First-principles data

Formula; Symmetry; System; Method; Remark; Result; experimental value
Hf2TaNi2Si3; Cm; -2.4% biaxial strain in the (001) plane; PBEsol; -; "longest Ta bond length in the first coordination shell 3.460 Å; strain component in the direction normal to (001) 2.094 %"; -
Al4Se3S; P3m1; +3% biaxial strain in the (0001) plane, other dimensions held; PBE+D3(BJ); -; "E(ε) − E(0) 15.18 meV/atom; average in-plane normal stress (+ tensile, − compressive) 3.281 GPa"; -
Au₄P₃Pb₂Sb; Cm; -; PBEsol; -; cell volume per atom 23 Å³/atom; -
NiCoSi4; R-3m; at 16 GPa; LAK; -; N(E) within ~0.4 eV of EF 0.157 states/eV per atom; -
ZrWSn2S8; C2/m; -; PBEsol; -; N(E) within ~0.4 eV of EF 0.384 states/eV per atom; -
AlGe₂La₂Pt; Imm2; -; PBE; -; lowest ω_opt(Γ) (< 0 if imaginary) 43.42 cm-1; -
Fe₂O₆PbSn; R3; -0.8% uniaxial strain along [0001]; PBEsol; -; mean strain normal to the load axis 0.182 %; -
cubic O₃RuSr; -; -; PBEsol; -; "N(E) within ~0.2 eV of EF 0.609 states/eV per atom; DOS spin polarization near EF 9.12 %; highest spin magnetic moment among all atomic sites 0.924 μB"; O3RuSr (perovskite, Pnma): ordered moment 1.4 μB (for Ru, neutron diffraction)
GeHf₃O₈; Pmmm; -; MACE-MPA-0 (machine-learned potential); -; enthalpy of formation -3.2 eV per atom; -
CoNi₃Si₈; C2/m; +1.5% biaxial strain in the (010) plane; PBE; -; "cell length a 12.88 Å; unit cell dimension b 3.788 Å; lattice constant c 6.708 Å; D_calc 4.742 g/cc; mean nearest-neighbour distance 2.339 Å; min. Si–1NN distance 2.328 Å"; -
Mg2SSe; R-3m; -; PBEsol+D3(BJ); without LO-TO splitting; top zone-centre optical mode 364 cm-1; -
FeMn₂Ni₁₂Pt; Pmmm; -2% biaxial strain in the (010) plane; PBEsol; -; "longest Fe bond length in the first coordination shell 2.486 Å; strain component in the direction normal to (010) 2.257 %"; -
Na2CoFeO4; P-3m1; -; PBEsol; -; total magnetic moment per atom 0.6 μ_B/atom; -
CsKTe; F-43m; on the lattice of CsKSe; PBEsol; without LO-TO splitting; top zone-centre optical mode 118 cm-1; -
FeMnO₆Sr₂; P4/mmm; -0.75% biaxial strain in the (001) plane; PBEsol; -; total magnetic moment per atom 0.7 μ_B/atom; -
Mn2Co3Pt3; Pmm2; -; r²SCAN; doubtful: it relaxed to a cell whose proportions differ from the given one's by over 8%; "N(E) within ~0.2 eV of EF 0.544 states/eV per atom; DOS spin polarization near EF -40.85 %; highest spin magnetic moment among all atomic sites 3.838 μB"; -
In3P2As; P3m1; -; PBEsol; doubtful: it includes the strain energy of another functional's geometry; enthalpy of formation -0.2 eV per atom; -
tetragonal BaTiO3; P4mm; +1.5% biaxial strain in the (001) plane, other dimensions held; GW (G0W0@PBEsol); -; computed minimum direct band gap 3.679 eV; unstrained BaTiO3 (tetragonal, P4mm): smallest direct gap 3.05 eV (single crystal, 298 K, from k^2 extrapolation, optical absorption edge)
Al₂I₂P₂Zn; C2; -1% biaxial strain in the (001) plane; PBE; -; "cell length a 7.941 Å; unit cell dimension b 11.48 Å; lattice constant c 5.804 Å; D_calc 3.667 g/cc; mean nearest-neighbour distance 2.428 Å; min. P–1NN distance 2.299 Å"; -
Mn₃O₉RbTa; P-6c2; -; PBE+U; -; total magnetic moment per atom 0.6 μ_B/atom; -
B₂NP; P-6m2; -; rev-vdW-DF2; -; cell volume per atom 12 Å³/atom; -
CaNi₂P₂; I4/mmm; on the lattice of LaNi2P2; PBEsol; -; ρλ along the c-axis 10.79 10⁻¹⁶ Ω m²; -
AsLi₅; R32; -; PBE; -; N(E) within ~0.2 eV of EF 0.362 states/eV per atom; -
In4Ga3AlN8; Pm; -; PET-OMat-S+D3(BJ) (machine-learned potential); -; Debye temperature (elastic) 481.4 K; -
GeSiTaTi; Pmmm; -; PBEsol; -; N(E) within ~0.2 eV of EF 0.492 states/eV per atom; -
Al₂CHf₄N; P-3m1; -2.4% biaxial strain in the (0001) plane; PBE; -; "N(E) within ~0.2 eV of EF 0.344 states/eV per atom; average in-plane normal stress (+ tensile, − compressive) -7.440 GPa"; -
NiAs-type MgTe; P6₃/mmc; -2% biaxial strain in the (10-10) plane; PBEsol; -; average electron effective mass 0.28 mₑ; -
GeZrN2; P-6m2; -; PBEsol; -; "D_calc 6.463 g/cc; cell length a 3.138 Å; lattice constant c 5.779 Å; Ge-site bond length averaged over the 6 nearest neighbours 2.413 Å"; -
WC-type NNb; -; at 3 GPa; PBEsol; -; N(E) within ~0.2 eV of EF 0.118 states/eV per atom; -
Al₂BN₄Sc; Amm2; -; PBE+D3(BJ); -; "D_calc 2.570 g/cc; mean nearest-neighbour distance 1.714 Å; cell length a 3.026 Å; unit cell dimension b 12.80 Å; lattice constant c 11.06 Å; Sc-site bond length averaged over the 3 nearest neighbours 1.889 Å"; -
AuInTe₂; P3m1; -; r²SCAN; -; N(E) within ~0.2 eV of EF 0.199 states/eV per atom; -
ClLi₄P; R-3m; -3% biaxial strain in the (0001) plane; GLLB-SC; -; computed minimum direct band gap 2.685 eV; -